Calculated properties

single-layer α-In<sub>2</sub>Se<sub>3</sub>-structured Al<sub>2</sub>Se<sub>2</sub>Te with atomic planes Se/Al/Se/Al/Te from the bottom up (polar starting point (bottom metal in tetrahedra, top metal in octahedra), relaxed) was studied in r2SCAN+rVV10 (remark: not checked against measurements), where its shortest Al–Se bond length for 4-coordinate Al equals 2.31 Å, its largest Al–Se interatomic distance for Al with 4 neighbours equals 2.47 Å, its d_Al–Te for Al with CN = 6 equals 2.66 Å and its d_Al–Se for Al with CN = 6 equals 2.72 Å.

Within r2SCAN, the recoil ejection of F from the surface of F-modified Al(111) (14.5 F nm⁻² added to the bare surface) (0.83 nm² slab at 0 K, outermost F launched along the outward normal, 1 bond to substrate Al) is found to have an interatomic distance in the F–Al bond to the surface before momentum transfer of 1.64 Å, a QTAIM charge of the kicked F atom prior to the kick of -0.83 e and an average QTAIM charge of the Al atoms directly bonded to it before the impulse of 2.53 e.